| crystal | case | functional | remark | initial-state contribution to the O 1s binding energy shift from the average over O atoms in the defect-free film [eV] | O 1s binding energy shift in the initial-state approximation, relative to the same atom without the defect [eV] |
|---|---|---|---|---|---|
| a-In–Ga–Zn–O with cation ratio In:Ga:Zn = 5:1:3 | O atom (bonded to 1 Ga and 3 Zn; 3.90 Å from the defect) at an O vacancy (charge 0; the missing O was bonded to 2 In, 1 Ga and 1 Zn; nearest metals In at 1.7 Å, In at 1.9 Å, Zn at 2.6 Å, Ga at 3.2 Å and Ga at 3.3 Å) | DFT-r2SCAN | not checked against measurements; a learned potential made the glass; with the core hole its sign may differ | 0.36 | 0.02 |